DFT results

formula  space group  method  result
Tl3InCr2Se6  C2/m  r2SCAN+rVV10  (ρλ)_max (worst transport axis) 486 ×10⁻¹⁶ Ω m²; spin polarization of the current 47 %
Y4GaSn  C2/c, monoclinic  r2SCAN  (ρλ)_max (worst transport axis) 77.4 ×10⁻¹⁶ Ω m²; spin polarization of the current 11 %
Ba4Pt3Ge  Pmm2, orthorhombic  r2SCAN  (ρλ)_max (worst transport axis) 115 ×10⁻¹⁶ Ω m²
Ti6RhIr  Cmmm  r2SCAN  (ρλ)_max (worst transport axis) 21.1 ×10⁻¹⁶ Ω m²
Li5Zr3S8  R-3m, rhombohedral  r2SCAN  (ρλ)_max (worst transport axis) 56.4 ×10⁻¹⁶ Ω m²
YZr2Cu9  R-3m, rhombohedral  r2SCAN  (ρλ)_max (worst transport axis) 21.1 ×10⁻¹⁶ Ω m²
Sc2Ru2Ga  Immm, orthorhombic  r2SCAN  (ρλ)_max (worst transport axis) 18.1 ×10⁻¹⁶ Ω m²
Ta5Mn4Ru  P4/mmm, tetragonal  r2SCAN  (ρλ)_max (worst transport axis) 27.0 ×10⁻¹⁶ Ω m²
La2Sc4Sn3O2  I4/mmm, tetragonal  r2SCAN  (ρλ)_max (worst transport axis) 102 ×10⁻¹⁶ Ω m²; spin polarization of the current 47 %
Ba3AsAt2  C2/m, monoclinic  r2SCAN+rVV10  (ρλ)_max (worst transport axis) 42.6 ×10⁻¹⁶ Ω m²
Ba5In5O12  P-1, triclinic  r2SCAN  (ρλ)_max (worst transport axis) 242 ×10⁻¹⁶ Ω m²
Pd2AgAu3  P4/mmm  r2SCAN  (ρλ)_max (worst transport axis) 15.0 ×10⁻¹⁶ Ω m²
Zn3GaAl  P6_3mc, hexagonal  r2SCAN  (ρλ)_max (worst transport axis) 8.36 ×10⁻¹⁶ Ω m²
La4NiIr2  C2/m, monoclinic  r2SCAN  (ρλ)_max (worst transport axis) 21.4 ×10⁻¹⁶ Ω m²
anti-CdI2-type Ti2O  -  r2SCAN  (ρλ)_max (worst transport axis) 20.8 ×10⁻¹⁶ Ω m²
Ti6CoZn  I4/mmm, tetragonal  r2SCAN  (ρλ)_max (worst transport axis) 32.0 ×10⁻¹⁶ Ω m²